Calculated properties

2×1-reconstructed (100) face of silicon with one hydrogen atom chemisorbed on every dimer atom, band of the rock of CH3 bonded to C (mixed with the C-C stretch of CH3 bonded to C; rock of CH3 bonded to N; the 4th highest in wavenumber of 4 such; 2 modes per cell) at the reacting site after the step Si-H* + Hf(NEtMe)4 → Si-Hf(NEtMe)3* + HNEtMe, 1.2 nm² cell; GGA-PBEsol (remark: not checked against measurements; the product may have lower forms); infrared intensity (per cell, field normal to the surface) 4.1 km/mol